Simulation summary

With ωB97M-V/SMD//B3LYP-D4 with 12 explicit outer waters and a learned potential's vibrations, we obtain for the aqueous-phase transformation of octahedral [Zn(NH3)(OH)(H2O)4]⁺ (S = 0) into trigonal bipyramidal [Zn(NH3)(OH)(H2O)3]⁺ (S = 0) (balanced by liquid water) (remark: not checked against measurements; unsure by about 10 kJ/mol) a standard ΔG at 25 °C of 1.0 kJ mol⁻¹. With ωB97M-V/SMD//B3LYP-D4 with 12 explicit outer waters and a learned potential's vibrations, we obtain for the aqueous conversion of [GaCl3(H2O)] (tetrahedral, singlet) to [GaCl3(H2O)3] (octahedral, singlet) (balanced by liquid water) (remark: not checked against measurements; unsure by about 10 kJ/mol) a standard ΔG at 25 °C of 1.0 kJ mol⁻¹. With LC-ωPBE-D3(BJ)/SMD//B3LYP-D4 with no outer waters, we obtain for the aqueous conversion of [Ag(C2H8N2)(H2O)2]⁺ (roughly tetrahedral, singlet, ligand bound by 2 amine N) to [Ag(C2H8N2)(H2O)]⁺ (linear, singlet, ligand bound by 1 amine N) (balanced by liquid water; ligand, in any protonation state: ethylenediamine) (remark: not checked against measurements) a standard ΔG at 25 °C of 5.3 kJ mol⁻¹. Calculations on the aqueous conversion of [Fe(C4H4O6)(H2O)4]⁺ (octahedral, sextet, ligand bound by 1 alcohol O and 1 carboxyl O, protonated at alcohol O and carboxyl O) to [Fe(C4H4O6)(H2O)3]⁺ (octahedral, sextet, ligand bound by 1 alcohol OH and 2 carboxyl O, protonated at alcohol O and coordinated alcohol O) (balanced by liquid water; ligand, in any protonation state: L-tartrate) with PBE0-D3(BJ)/SMD//B3LYP-D4 with no outer waters (remark: not checked against measurements) yield a standard ΔG at 25 °C of 10.0 kJ mol⁻¹. With r²SCAN-D4/SMD//B3LYP-D4 with no outer waters, we obtain for the aqueous conversion of [Al(C2H3O3)(H2O)4]²⁺ (octahedral, singlet, ligand bound by 1 alcohol OH and 1 carboxyl O, protonated at coordinated alcohol O) to [Al(C2H3O3)(H2O)5]²⁺ (octahedral, singlet, ligand bound by 1 carboxyl O, protonated at alcohol O) (balanced by liquid water; ligand, in any protonation state: glycolate) (remark: not checked against measurements) a standard ΔG at 25 °C of 21.3 kJ mol⁻¹. Calculations on the aqueous conversion of [WO2F3(H2O)]⁻ (distorted octahedral, singlet) to [WO2F3]⁻ (trigonal bipyramidal, singlet) (balanced by liquid water) with PBE0-D3(BJ)/SMD//B3LYP-D4 with no outer waters (remark: not checked against measurements) yield a standard ΔG at 25 °C of -1.8 kJ mol⁻¹. With ωB97M-V/SMD//B3LYP-D4 with no outer waters, we obtain for the aqueous conversion of [Ru(C5H8NO4)(OH)(H2O)3]⁺ (octahedral, doublet, ligand bound by 1 amine N and 1 carboxyl O, protonated at carboxyl O) to [Ru(C5H7NO4)(H2O)3]⁺ (octahedral, doublet, ligand bound by 1 amine N and 2 carboxyl O) (balanced by liquid water; ligand, in any protonation state: L-glutamate) (remark: not checked against measurements) a standard ΔG at 25 °C of -6.0 kJ mol⁻¹. With ωB97M-V/SMD//B3LYP-D4 with no outer waters, we obtain for the aqueous conversion of [Cu(CHO2)(H2O)2] (distorted T-shaped, singlet, ligand bound by 1 carboxyl O) to [Cu(CHO2)(H2O)] (linear, singlet, ligand bound by 1 carboxyl O) (balanced by liquid water; ligand, in any protonation state: formate) (remark: not checked against measurements) a standard ΔG at 25 °C of -8.0 kJ mol⁻¹. With ωB97M-V/SMD//B3LYP-D4 with no outer waters, we obtain for the aqueous conversion of [Zr(C2O4)(OH)3(H2O)]⁻ (distorted octahedral, singlet, ligand bound by 2 carboxyl O) to [Zr(C2O4)(OH)3(H2O)2]⁻ (pentagonal bipyramidal, singlet, ligand bound by 2 carboxyl O) (balanced by liquid water; ligand, in any protonation state: oxalate) (remark: not checked against measurements) a standard ΔG at 25 °C of 23.9 kJ mol⁻¹. With LC-ωPBE-D3(BJ)/SMD//B3LYP-D4 with no outer waters, we obtain for the aqueous conversion of [MoO3(H2SiO4)]²⁻ (tetrahedral, singlet, ligand bound by 1 O, protonated at O ×2) to [MoO3(H3SiO4)(OH)]²⁻ (trigonal bipyramidal, singlet, ligand bound by 1 O, protonated at O ×3) (balanced by liquid water; ligand, in any protonation state: silicate) (remark: not checked against measurements) a standard ΔG at 25 °C of 14.8 kJ mol⁻¹. With ωB97M-V/SMD//B3LYP-D4 with 12 explicit outer waters and a learned potential's vibrations, we obtain for the aqueous conversion of [Pb(NH3)4(H2O)]²⁺ (square pyramidal, singlet) to [Pb(NH3)4]²⁺ (seesaw, singlet) (balanced by liquid water) (remark: not checked against measurements; unsure by about 10 kJ/mol) a standard ΔG at 25 °C of 30.0 kJ mol⁻¹. Calculations on the aqueous-phase transformation of octahedral [Mg(NH3)(OH)(H2O)4]⁺ (S = 0) into trigonal bipyramidal [Mg(NH3)(OH)(H2O)3]⁺ (S = 0) (balanced by liquid water) with r²SCAN-D4/SMD//B3LYP-D4 with no outer waters (remark: not checked against measurements) yield a standard ΔG at 25 °C of 10.6 kJ mol⁻¹. Calculations on the aqueous conversion of [Ni(C7H5N2)(H2O)5]⁺ (octahedral, triplet, ligand bound by 1 ring N) to [Ni(C7H6N2)(OH)(H2O)4]⁺ (octahedral, triplet, ligand bound by 1 ring N, protonated at ring N) (balanced by liquid water; ligand, in any protonation state: benzimidazole) with ωB97M-V/SMD//B3LYP-D4 with 12 explicit outer waters and a learned potential's vibrations (remark: not checked against measurements; unsure by about 10 kJ/mol) yield a standard ΔG at 25 °C of 1.0 kJ mol⁻¹. Calculations on the aqueous conversion of [Ni(C2H3O2)(OH)(H2O)4] (octahedral, triplet, ligand bound by 1 carboxyl O) to [Ni(C2H3O2)(OH)(H2O)3] (octahedral, triplet, ligand bound by 2 carboxyl O) (balanced by liquid water; ligand, in any protonation state: acetate) with ωB97M-V/SMD//B3LYP-D4 with no outer waters (remark: not checked against measurements) yield a standard ΔG at 25 °C of -3.2 kJ mol⁻¹. With PBE0-D3(BJ)/SMD//B3LYP-D4 with no outer waters, we obtain for the aqueous conversion of [Si(C6H6O7)(OH)2(H2O)] (trigonal bipyramidal, singlet, ligand bound by 1 alcohol O and 1 carboxyl O, protonated at carboxyl O ×2) to [Si(C6H6O7)(OH)2] (tetrahedral, singlet, ligand bound by 1 alcohol O and 1 carboxyl O, protonated at carboxyl O ×2) (balanced by liquid water; ligand, in any protonation state: citrate) (remark: not checked against measurements) a standard ΔG at 25 °C of -15.9 kJ mol⁻¹. Calculations on the aqueous conversion of [Ga(C2O4)(OH)(H2O)3] (octahedral, singlet, ligand bound by 2 carboxyl O) to [Ga(C2O4)(OH)(H2O)2] (trigonal bipyramidal, singlet, ligand bound by 2 carboxyl O) (balanced by liquid water; ligand, in any protonation state: oxalate) with r²SCAN-D4/SMD//B3LYP-D4 with no outer waters (remark: not checked against measurements) yield a standard ΔG at 25 °C of 14.9 kJ mol⁻¹. Calculations on the aqueous conversion of [Zn(C3H4N2)(H2O)5]²⁺ (octahedral, singlet, ligand bound by 1 ring N, protonated at ring N) to [Zn(C3H4N2)(H2O)4]²⁺ (trigonal bipyramidal, singlet, ligand bound by 1 ring N, protonated at ring N) (balanced by liquid water; ligand, in any protonation state: pyrazole) with ωB97M-V/SMD//B3LYP-D4 with no outer waters (remark: not checked against measurements) yield a standard ΔG at 25 °C of 10.9 kJ mol⁻¹. Calculations on the aqueous conversion of [Sn(HPO4)(OH)4(H2O)]²⁻ (octahedral, singlet, ligand bound by 1 phosphoryl O, protonated at phosphoryl O) to [Sn(HPO4)(OH)4]²⁻ (octahedral, singlet, ligand bound by 2 phosphoryl O, protonated at phosphoryl O) (balanced by liquid water; ligand, in any protonation state: phosphate) with LC-ωPBE-D3(BJ)/SMD//B3LYP-D4 with no outer waters (remark: not checked against measurements) yield a standard ΔG at 25 °C of 4.2 kJ mol⁻¹. Calculations on the aqueous conversion of [TiO(C3H2O4)(H2O)3] (distorted octahedral, singlet, ligand bound by 2 carboxyl O) to [Ti(C3H2O4)(OH)2(H2O)2] (octahedral, singlet, ligand bound by 2 carboxyl O) (balanced by liquid water; ligand, in any protonation state: malonate) with r²SCAN-D4/SMD//B3LYP-D4 with no outer waters (remark: not checked against measurements) yield a standard ΔG at 25 °C of -12.9 kJ mol⁻¹. Calculations on the aqueous conversion of [Cu(C3H2O4)(H2O)3] (square pyramidal, doublet, ligand bound by 2 carboxyl O) to [Cu(C3H2O4)(H2O)4] (octahedral, doublet, ligand bound by 2 carboxyl O) (balanced by liquid water; ligand, in any protonation state: malonate) with r²SCAN-D4/SMD//B3LYP-D4 with no outer waters (remark: not checked against measurements) yield a standard ΔG at 25 °C of 3.5 kJ mol⁻¹. Calculations on the aqueous conversion of [Fe(C2H4NO2)(H2O)4]⁺ (octahedral, quintet, ligand bound by 1 amine N and 1 carboxyl O) to [Fe(C2H4NO2)(H2O)3]⁺ (trigonal bipyramidal, quintet, ligand bound by 1 amine N and 1 carboxyl O) (balanced by liquid water; ligand, in any protonation state: glycinate) with PBE0-D3(BJ)/SMD//B3LYP-D4 with no outer waters (remark: not checked against measurements) yield a standard ΔG at 25 °C of 9.7 kJ mol⁻¹. With PBE0-D3(BJ)/SMD//B3LYP-D4 with no outer waters, we obtain for the aqueous conversion of [Cu(C3H4N2)(H2O)3]⁺ (roughly seesaw, singlet, ligand bound by 1 ring N, protonated at ring N) to [Cu(C3H4N2)(H2O)]⁺ (linear, singlet, ligand bound by 1 ring N, protonated at ring N) (balanced by liquid water; ligand, in any protonation state: pyrazole) (remark: not checked against measurements) a standard ΔG at 25 °C of -10.7 kJ mol⁻¹. With LC-ωPBE-D3(BJ)/SMD//B3LYP-D4 with no outer waters, we obtain for the aqueous conversion of [Cd(C5H7O2)(H2O)5]⁺ (pentagonal bipyramidal, singlet, ligand bound by 2 carbonyl O) to [Cd(C5H7O2)(H2O)3]⁺ (trigonal bipyramidal, singlet, ligand bound by 2 carbonyl O) (balanced by liquid water; ligand, in any protonation state: acetylacetonate) (remark: not checked against measurements) a standard ΔG at 25 °C of -21.3 kJ mol⁻¹. With LC-ωPBE-D3(BJ)/SMD//B3LYP-D4 with no outer waters, we obtain for the aqueous conversion of [Sn(NH3)(OH)(H2O)3]⁺ (roughly square pyramidal, singlet) to [Sn(NH3)(OH)(H2O)2]⁺ (seesaw, singlet) (balanced by liquid water) (remark: not checked against measurements) a standard ΔG at 25 °C of -18.3 kJ mol⁻¹.